Q: What does PBEsol give for In₃Ga₄P₄As₃ (R3m, No. 160) (-1.5% biaxial strain in the (0001) plane) (remark: doubtful: the gap is so narrow that the bands may be crossed or inverted)?
A: The theoretical smallest direct gap is 0.091 eV.

Task: estimate the QSGW result for GaBN₂ (P6̄m2, No. 187).
Answer: theoretical smallest direct gap 4.300 eV

Q: What does r2SCAN0 give for C4H9PO4S (Pc)?
A: The theoretical smallest direct gap is 6.421 eV.

Q: What does r2SCAN0 give for Ba₂YInAg₂S₂Se₄ (C2/m, No. 12) (+1.5% uniaxial strain along [100])?
A: The theoretical smallest direct gap is 2.322 eV.

Task: estimate the HSE06 result for Ga₃Al₂P₄As (R3m, No. 160) (on the lattice of In3Al2P4As).
Answer: theoretical smallest direct gap 1.379 eV

Task: estimate the HSEsol result for K₄Cd₄As₂BiSb (I4mm, No. 107) (-1.2% biaxial strain in the (110) plane).
Answer: theoretical smallest direct gap 0.488 eV

Q: What does HSE06+D3(BJ) give for C₁₄H₁₄B₂N₂O₁₂Pt (P1̄, No. 2) (at 3 GPa)?
A: The theoretical smallest direct gap is 2.691 eV.

Task: estimate the MN15 result for HgN₂ (C2/m, No. 12) (at 0.5 GPa).
Answer: theoretical smallest direct gap 1.767 eV